formula & symmetry & system & method & remark & result \\
\hline
AsIO$_{5}$ & No. 15 & wavelength: 248, thickness: 2000, diameter: 80, bias: 5, gap: HSE06, bands: semilocal & a photodiode's simulation (drift-diffusion, with HSE06's gap and AMSET on r²SCAN's bands) & - & photodiode 3 dB bandwidth 1.40 GHz; quantum efficiency η at λ = 248 nm 100 %; bandwidth × quantum efficiency 1.40 GHz; photodiode saturation current density 223.9 A/cm² \\
ZrHg$_{3}$Te$_{2}$Cl$_{6}$ & No. 14 & - & a photodiode's simulation (drift-diffusion, with HSE06's gap and AMSET on r²SCAN's bands) & - & photodiode 3 dB bandwidth 0.75 GHz; bandwidth × quantum efficiency 0.75 GHz; photodiode saturation current density 94.8 A/cm²; quantum efficiency η at λ = 266 nm 100 % \\
Na$_{2}$Si$_{2}$S$_{5}$ & No. 63 & - & a photodiode's simulation (drift-diffusion, with HSE06's gap and AMSET on r²SCAN's bands) & for evenly absorbed light, since the calculation absorbs none & photodiode 3 dB bandwidth 0.28 GHz; photodiode saturation current density 72.0 A/cm² \\
phenacite-type Ge$_{3}$N$_{4}$ & - & - & a photodiode's simulation (drift-diffusion, with HSE06's gap and AMSET on r²SCAN's bands) & for evenly absorbed light, since the calculation absorbs none & photodiode 3 dB bandwidth 1.07 GHz; photodiode saturation current density 172.8 A/cm² \\
In$_{2}$Te$_{2}$S & No. 9 & wavelength: 405, thickness: 500, diameter: 20, bias: 1.2, gap: G0W0, bands: semilocal & a photodiode's simulation (drift-diffusion, with G0W0's gap and AMSET on r²SCAN's bands) & - & photodiode 3 dB bandwidth 31.31 GHz; quantum efficiency η at λ = 405 nm 100 %; bandwidth × quantum efficiency 31.307 GHz; photodiode saturation current density 5082.1 A/cm² \\
Zn2VN3 & Cmc21 & wavelength: 405, thickness: 400, diameter: 20, bias: 0.8, gap: HSE06, bands: semilocal, electron mobility: 15 & a photodiode's simulation (drift-diffusion from r²SCAN and HSE06, with an input set by hand) & with an input set by hand & photodiode 3 dB bandwidth 16.80 GHz; quantum efficiency η at λ = 405 nm 89 %; bandwidth × quantum efficiency 14.88 GHz; photodiode saturation current density 5713.7 A/cm² \\
GeO$_{2}$ & No. 43 & - & a photodiode's simulation (drift-diffusion, with HSE06's gap and AMSET on r²SCAN's bands) & for evenly absorbed light, since the calculation absorbs none & photodiode 3 dB bandwidth 0.14 GHz; photodiode saturation current density 15.5 A/cm² \\
Rb$_{2}$S$_{5}$ & No. 19 & - & a photodiode's simulation (drift-diffusion, with HSE06's gap and AMSET on r²SCAN's bands) & - & photodiode 3 dB bandwidth 0.427 GHz; bandwidth × quantum efficiency 0.43 GHz; photodiode saturation current density 25.4 A/cm²; quantum efficiency η at λ = 266 nm 100 % \\
ilmenite-type ZnGeO$_{3}$ & No. 148 & - & a photodiode's simulation (drift-diffusion, with HSE06's gap and AMSET on r²SCAN's bands) & for evenly absorbed light, since the calculation absorbs none & photodiode 3 dB bandwidth 9.13 GHz; photodiode saturation current density 5541.1 A/cm² \\
Mg$_{3}$TeO$_{6}$ & No. 148 & - & a photodiode's simulation (drift-diffusion, with HSE06's gap and AMSET on r²SCAN's bands) & - & photodiode 3 dB bandwidth 12.806 GHz; bandwidth × quantum efficiency 12.77 GHz; photodiode saturation current density 1671.5 A/cm²; quantum efficiency η at λ = 213 nm 100 % \\
MgO & No. 225 & - & a photodiode's simulation (drift-diffusion, with HSE06's gap and AMSET on r²SCAN's bands) & for evenly absorbed light, since the calculation absorbs none & photodiode 3 dB bandwidth 2.37 GHz; photodiode saturation current density 544.5 A/cm² \\
orthorhombic perovskite ScYO$_{3}$ & - & - & a photodiode's simulation (drift-diffusion, with HSE06's gap and AMSET on r²SCAN's bands) & - & photodiode 3 dB bandwidth 2.23 GHz; bandwidth × quantum efficiency 1.58 GHz; photodiode saturation current density 2004.7 A/cm²; quantum efficiency η at λ = 193 nm 71 % \\